DFT results

According to r2SCAN+rVV10, a free-standing (201) slab of antipolar orthorhombic (Pbca) ZrO2 with 7 cation layers (indexed on a 10.1 × 5.3 × 5.1 Å cell, bare) (remark: this method missed its lab check) has a change from the bulk in the spacing between cation layers 1 and 2 (counted from the surface, mean of both faces) of -4.6 %, a change from the bulk in the spacing between cation layers 2 and 3 (counted from the surface, mean of both faces) of -0.2 % and a change from the bulk in the spacing between cation layers 3 and 4 (counted from the surface, mean of both faces) of -0.6 %.
At the r2SCAN on r2SCAN+rVV10 geometries level, a surface O atom (bonded to 3 Mo, and to Hf of the adsorbate; 0.1 Å above the adsorbate-free surface's top heavy atom; one of 2 alike) beside intact adsorbed Hf(OMe)4 on Mo(110) slab with a p(2×1) array of O adatoms in threefold-coordinated hollows (½ monolayer) (coverage 0.89 per nm²) shows a Bader charge of O (ground state) of -1.18 e, a Bader charge of O (with the core hole, counting its charge) of -0.79 e and a range of the initial-state O 1s shifts over the like atoms (highest less lowest) of 0.06 eV.